| crystal | symmetry | case | theory | constant-relaxation-time thermoelectric power for 10²⁰ electrons/cm³ at 900 K [uV/K] | electron m*_cond at n = 10²⁰ cm⁻³ and 900 K [m_e] | complexity factor (n-type, 10²⁰ carriers/cm³, 900 K) | (S²σ)_max for electron doping (CRTA, τ = 10 fs, T = 900 K) [μW/(cm K²)] | n-type PF_max (best axis, 900 K, τ = 10 fs) [μW/(cm K²)] | n-type power factor anisotropy at 900 K (best-axis peak over worst-axis value at the same doping) |
|---|---|---|---|---|---|---|---|---|---|
| PbSb2Te4 | R-3m, rhombohedral | temperature: 900, bands: hse06, doping: 20 | Boltzmann transport at a constant relaxation time (r2SCAN's bands fitted to HSE06's, with spin-orbit coupling) | -175 | 0.25 | 3.4 | 100.6 | 124.7 | 1.3 |
| InSbSe4 | P2/m, monoclinic | temperature: 900, bands: hse06, doping: 20 | Boltzmann transport at a constant relaxation time (r2SCAN's bands fitted to HSE06's, with spin-orbit coupling) | -121 | 0.49 | 1.3 | 17.9 | 27.9 | 2.9 |